Simulation summary

formula  system  theory  remark  E<sub>slab</sub>+ads − E<sub>slab</sub> − E<sub>ads</sub>,free [eV]
MeCpH adsorbed on α-cristobalite SiO2(101) with 4.9 single silanols per nm²  molecularly adsorbed at 0.61 per nm²  HSE06-D3//r2SCAN+rVV10  the same calculation in r2SCAN+rVV10 missed its lab check  -0.69